ScZr2Zn (space group Cm) by DFT-r2SCAN -> mean Bader basin volume (Sc) 13.5 Å³, mean Bader basin volume (Zr) 23.5 Å³, mean Bader basin volume (Zn) 23.5 Å³
MoCr$_{3}$ (space group Fm$\bar{3}$m) by DFT-r2SCAN -> energy of formation 0.09 eV per atom
Y$_{3}$AuSe$_{2}$ (space group Immm) by r²SCAN+rVV10 -> theoretical band gap 0.00 eV
NiGaSb (space group F$\bar{4}$3m) by DFT-r2SCAN -> states at the Fermi level 0.34 per eV per atom